| formula | symmetry | case | method | remark | classical barrier to electron trapping by the defect in charge state -2, from configuration-coordinate curves [eV] | Marcus electron-capture barrier, q = -2 [eV] |
|---|---|---|---|---|---|---|
| monoclinic hafnia | P2$_1$/c, No. 14 | barium–fluorine complex (Ba$_{Hf}$–F$_{O}$), at the O site with 3 Hf neighbors (average distance 2.08 Å), spin moment 1 μB in the -2 charge state and 0 μB in the -3 charge state | DD-r²SCAN | it has rearranged away from the named sites; one charge is never the lowest (negative U); such barriers missed their lab check, and real ones can be far lower | 0.04 | 0.04 |